Simulation summary

Sr4AsPClBr (space group No. 10) | r²SCAN | GH 20.24 GPa | VRH Young's modulus 50.19 GPa | formation energy referenced to the P2/m phases of Sr4P2ClBr and Sr4As2ClBr -0.461 meV per atom | polycrystalline Poisson's ratio ν (Hill average) 0.240 | polycrystalline P-wave velocity 3.972 km s⁻¹ | aggregate shear-wave velocity VS 2.324 km s⁻¹